formula; space group; system; method; product ρλ of resistivity and mean free path (constant mean free path, along a) [×10⁻¹⁶ Ω m²]; product ρλ of resistivity and mean free path (constant mean free path, along c) [×10⁻¹⁶ Ω m²]; product ρλ of resistivity and mean free path (constant mean free path, from the conductivity's mean over directions) [×10⁻¹⁶ Ω m²]
ZrAuGa; P-6m2; r2SCAN structure; HSE06 hybrid DFT; 46.5; 44.4; 45.8